Simulation summary

[TPSS] monoclinic ordered In0.5GaAl0.5O3 (Cm, monoclinic) (remark: doubtful: it includes the strain energy of another functional's geometry): formation energy = -2.0 eV per atom
[PET-OMat-S (machine-learned potential)] monoclinic ordered PtNiGe0.5Si1.5 (Pm, monoclinic): formation energy = -0.5 eV per atom
[MACE-MPA-0 (machine-learned potential)] monoclinic Ag2SnTe3 (Cc, monoclinic): formation energy = -0.2 eV per atom
[GGA-PBEsol] MgPtO2 (R-3m) (remark: doubtful: it includes the strain energy of another functional's geometry): formation energy = -1.5 eV per atom
[GGA-PBEsol] CoNi2Al6 (I4/mmm): formation energy = -0.4 eV per atom
[RPBE] LiGa2 (Fm-3m): formation energy = 0.0 eV per atom
[GGA-PBE] SrLaInO4 (I4mm): formation energy = -2.6 eV per atom
[r²SCAN] Li2PtIn (F-43m): formation energy = -0.6 eV per atom
[vdW-DF-cx] trigonal HfZrTiO6 (P3m1, trigonal) (remark: doubtful: it includes the strain energy of another functional's geometry): formation energy = -3.5 eV per atom
[DFT-LDA] monoclinic ordered PbGeSe1.5Te1.5 (Cm, monoclinic): formation energy = -0.1 eV per atom
[r²SCAN] monoclinic Pb3SnTi2O9 (Pm, monoclinic) (remark: doubtful: it includes the strain energy of another functional's geometry): formation energy = -2.2 eV per atom
[GGA-PBE] monoclinic ordered Ta0.5Nb0.5VO5 (Pm, monoclinic) (remark: doubtful: it includes the strain energy of another functional's geometry): formation energy = -2.4 eV per atom